According to DFT-PBEsol, AlAs3Ga5P3 (Cm) has an electron effective mass of 0.10 m₀.
At the RPBE level, a neutral interstitial O atom in NaSb (P21/c) (32-atom cell) shows a calculated largest eigenvalue gap in the neighborhood of the Fermi level of 0.532 eV and a calculated energy gap between occupied and unoccupied states of 0.532 eV. In the lab, undoped NaSb (P21/c) shows a band gap of 0.82 eV.